DFT results

compound; symmetry; functional; remark; heat of formation [eV per atom]
WNbRuCu; P2/m; MACE-MPA-0 (machine-learned potential); -; 0.08
monoclinic ordered Ga0.5Al0.5Sb; #12; optB88-vdW; doubtful: it includes the strain energy of another functional's geometry; -0.09
tetragonal Al3AgAs2Te2; #115; LDA; doubtful: it includes the strain energy of another functional's geometry; -0.34
rhombohedral LiF3; #166; HSE06; -; -1.15
Zn2GeSiAs4; I-4; r2SCAN; -; -0.26
orthorhombic CsPSSe2; #71; PBEsol; -; -0.60
monoclinic ordered In2S0.5Se2.5; #12; vdW-DF; doubtful: it includes the strain energy of another functional's geometry; -0.44
triclinic PtNiV10; #2; LDA; doubtful: it includes the strain energy of another functional's geometry; -0.18
monoclinic ZrY2C2N; #12; PBEsol; -; -0.84
orthorhombic ordered Mg0.75Zn0.25O; #47; SevenNet-0 (machine-learned potential); -; -2.39
SrGa2S2Se2; Cccm; optB88-vdW; -; -1.22
Y2CuZnBi2O2; P-4m2; BEEF-vdW; -; -1.60
tetragonal In3Mg; #139; OFR2; -; -0.05
tetragonal GaAg2BO4; #82; PBEsol; -; -1.34
tetragonal InCr4; #87; r2SCAN; -; 0.48
CsAg2Br3; Immm; SevenNet-0+D3(BJ) (machine-learned potential); -; -1.01